| Crystal | Space group | Method | Result |
|---|---|---|---|
| MgFe₂PaO₆ (magnesium iron protactinium oxide) | R3 | r2SCAN+U | calculated smallest direct gap 1.99 eV; calculated fundamental gap including spin–orbit effects 1.24 eV |
| C₅H₁₀ClNO | P2₁2₁2₁ | r2SCAN+rVV10 | calculated smallest direct gap 4.93 eV |
| Ag₂BeSiSe₄ | I4̄ | r2SCAN meta-GGA | calculated smallest direct gap 1.89 eV |
| In2ZrS3 | P21/m | r2SCAN+rVV10 | calculated smallest direct gap 0.28 eV |